DFT results

## Cl7Fe2Fr [No. 8]
r2SCAN+U results
volume per atom: 31 A^3/atom

## GdO3Sb [No. 11]
r2SCAN results
calculated band gap Eg: 2.3 eV

## Sr3Al2P4 [C2/c]
r2SCAN results
magnetization M: 0.0 Bohr magnetons per atom

## Bi2PN [P1]
r2SCAN+rVV10 results
volume per atom: 25 A^3/atom